Computed values

K5Cl4F (I4/mmm) / r2SCAN+rVV10 / calculated minimum direct band gap: 5.45 eV